a mean-field microkinetic model on r²SCAN+rVV10//rev-vdW-DF2 (worse than guessing on published processes) predicts that thermal ALD growth of Mo on the Mo(111) surface by alternating (C5H5)2MoH2 and O2 pulses (doses: 10 Pa for 2 s then 100 Pa for 10 s, with 5 s purges) (remark: this model missed its lab check; the growth of metal is probably false, as such processes give oxides; the precursor already loosens a ligand as it lands; the model has no sink for the precursor's carbon, so any that stays limits growth; saturation is unsure, as dense layers rebuild the surface; no growth of Mo, with solid MoO2 favoured; that may be false, as this functional puts deposition too far uphill) has a net Mo growth per cycle (100 °C) of 0.00 atoms/nm² and a net Mo growth per cycle (200 °C) of 0.00 atoms/nm².